Calculated properties

MgMoAu₂ (#123); PBEsol (remark: without LO-TO splitting); maximum zone-center phonon frequency (no LO-TO splitting): 254 1/cm
Hf₂NbAs (#123); r2SCAN (remark: without LO-TO splitting); maximum zone-center phonon frequency (no LO-TO splitting): 212 1/cm
YZr2N3 (I4/mmm); SevenNet-0 (machine-learned potential) (remark: without LO-TO splitting); maximum zone-center phonon frequency (no LO-TO splitting): 464 1/cm
Ba₂CuS₃ (#71); r2SCAN (remark: without LO-TO splitting); maximum zone-center phonon frequency (no LO-TO splitting): 293 1/cm
TiAuZnAl (#47); PBEsol (remark: without LO-TO splitting); maximum zone-center phonon frequency (no LO-TO splitting): 335 1/cm
Co₂Al₂Si (#164); HISS (remark: without LO-TO splitting); maximum zone-center phonon frequency (no LO-TO splitting): 403 1/cm
YVN₂ (#194); HSE06 (remark: without LO-TO splitting); maximum zone-center phonon frequency (no LO-TO splitting): 737 1/cm
CuSiAsSe (#160); r2SCAN (remark: without LO-TO splitting); maximum zone-center phonon frequency (no LO-TO splitting): 455 1/cm
RhPtAl₂ (#123); PBEsol (remark: without LO-TO splitting); maximum zone-center phonon frequency (no LO-TO splitting): 328 1/cm
Ti2MoNi (P4/mmm); SevenNet-0 (machine-learned potential) (remark: without LO-TO splitting); maximum zone-center phonon frequency (no LO-TO splitting): 245 1/cm
FrCsAgGaCl6 (F-43m); r2SCAN (remark: without LO-TO splitting); maximum zone-center phonon frequency (no LO-TO splitting): 278 1/cm
MgP4 (P21/c), at 7.5 GPa; PBEsol (remark: without LO-TO splitting); maximum zone-center phonon frequency (no LO-TO splitting): 507 1/cm